| Crystal | Space group | System | Theory | Remark | Result |
|---|---|---|---|---|---|
| β-gallium sesquioxide | - | Re$_{\mathrm{Ga}}$, on the Ga site with 6 O neighbours at a mean 2.00 Å, net spin 1 μB at charge +3 and 2 μB at charge +2 | DFT (r2SCAN) | such energies were too low in their lab check | photon energy of vertical emission on electron capture at charge +3, if radiative 1.62 eV |
| clean (111) surface of copper | - | N atom (bonded to 2 C and Mo, and to Cu of the surface; one of 2 alike) of intact adsorbed Mo(NtBu)2(NMe2)2, coverage 0.67 per nm² | r²SCAN ΔSCF on r²SCAN+rVV10 geometries | not checked against measurements | core-level N 1s binding-energy shift (relative to N bonded to 2 C and Mo in gaseous Mo(NtBu)2(NMe2)2, after adding the adsorbate-free surface's work function) 0.36 eV; initial-state part of the N 1s shift (relative to N bonded to 2 C and Mo in gaseous Mo(NtBu)2(NMe2)2, after adding the adsorbate-free surface's work function) 2.43 eV; final-state (screening) part of the N 1s shift (relative to N bonded to 2 C and Mo in gaseous Mo(NtBu)2(NMe2)2, after adding the adsorbate-free surface's work function) -2.07 eV |
| CH$_{2}$OH adsorbed on the Ru(10$\bar{1}$5) surface precovered with 5.9 × 10^14 C$_{2}$H$_{5}$/cm² | - | 1.35 nm² cell | rev-vdW-DF2 | the layer rearranges into a higher form than its reference, and a lower one may exist; the layer has a lower arrangement that the search missed; the search may have missed a lower arrangement of the layer | net adsorbate charge (Bader partitioning of the electron density) -0.28 e; adsorption-induced work function change -0.20 eV; highest harmonic vibrational frequency of the adsorbate 3023 cm^-1 |
| titanium monosilicide (TiSi) | Pnma | Ag diffusing by the vacancy mechanism, on Si's site, paired with a vacancy of Si, axes b < c < a | RPBE on r²SCAN geometries | not checked against measurements | solute–vacancy binding enthalpy at 0 K (positive when the pair is bound) 0.04 eV |